First-principles data

At the r²SCAN level, Nb3Ni2Si(111) surface (No. 227) (spin-unpolarized) shows a surface energy of 2.64 J/m².

According to r²SCAN, Ba2SrAs2(010) surface (No. 14) has a surface energy of 0.47 J/m².

At the r²SCAN level, MnGa3Nb11WO36(001) surface (No. 1) (remark: may be polar) shows a surface energy of 0.69 J/m².

At the r²SCAN+rVV10 level, Cs4ZnSe4(101) surface (No. 11) shows a surface energy of 0.22 J/m².

According to r²SCAN, the (110) surface of YBi2Mn3O11 (Pn-3) has a surface energy of 1.01 J/m².

According to r²SCAN+rVV10, the (321) surface of Pd3Pb3Bi4 (I-43d) has a surface energy of 0.64 J/m².

At the r²SCAN level, ScReN3(130) surface (No. 63) (remark: perhaps lowered by a distortion) shows a surface energy of 1.00 J/m².

At the r²SCAN+rVV10 level, beta-WSi2(11-21) surface shows a surface energy of 2.34 J/m².